When the Zn–Si complex (Zn_In–Si_In) in bixbyite indium oxide in No. 206 (charge 0, C1 symmetry) is calculated with HSE06 at r2SCAN's lattice (remark: the structure may be metastable in r2SCAN), the mean distance from Si to 4 O neighbours (for the defect's Si) is 1.683 Å.
We ran HSE06 at r2SCAN's lattice on the Si–Ge complex (Si_Y–Ge_Y) in bixbyite yttrium oxide (charge 0, C1 symmetry) and found that its mean distance from Si to 4 O neighbours (for the defect's Si) is 1.676 Å.